Calculated properties

Compound	Space group	Case	Theory	Remark	Result
MgScZr	I4mm	-	MACE-MPA-0 (machine-learned potential)	-	minimum optical phonon frequency ω_min at the Γ point (imaginary modes negative) 159.3 1/cm
C3H12GaN	R3m	-	HSE06+D3(BJ)	-	computed band-gap energy 6.83 eV
CrHfPt₆	P4/mmm	-	rMS-RPBEl	-	net spin moment 0.39 μ_B/atom
PtNi4Al5	P4/m	-2% biaxial strain in the (001) plane	PBEsol+DMFT	-	max. long-lived d moment (PM state) 0.042 μ_B; maximum instantaneous local moment of a d shell 0.929 μ_B; quasiparticle mass enhancement 1.130
Hf3Se4Te2	C2/m	at 2 GPa	HSEsol	-	computed band-gap energy 0.21 eV
ordered Sr₀.₂₅Ca₁.₇₅Ni	P1	(100) in-plane biaxial strain of +1.5%	r²SCAN	-	lattice constant a 7.269 Å; cell parameter along the b axis 7.367 Å; lattice parameter c 7.933 Å; calculated density 2.734 g/cm3; mean nearest-neighbour distance 2.719 Å; d_min(Ni–first shell) 2.308 Å
Sr₂HfMoO₆	Fm3̄m	-	rMS-RPBEl	doubtful: a missing or small moment may come from starting with too little spin, or none	electronic DOS in a window of about ±0.2 eV centered on the Fermi energy 0.452 states/eV per atom
V2NbB4	Immm	-	MS-B86bl	doubtful: it includes the strain energy of another functional's geometry	heat of formation -0.81 eV per atom
MoCo2Ti	I4/mmm	at 10 GPa	LDA	-	computed band-gap energy 0.00 eV
Mg₂PdO₃	Immm	-	r²SCAN	-	longest center-to-vertex distance in the O coordination polyhedron 2.281 Å
RbAlP	C2/m	-	GLLB-SC	-	directionally averaged hole effective mass (harmonic mean) 0.581 mₑ
Ga	Fm-3m	-	GGA-PBEsol	-	electronic DOS in a window of about ±0.2 eV centered on the Fermi energy 0.397 states/eV per atom; average band velocity magnitude at EF 15.86 10⁵ m/s; energy per atom referenced to the Pa3̄ structure -26.27 meV per atom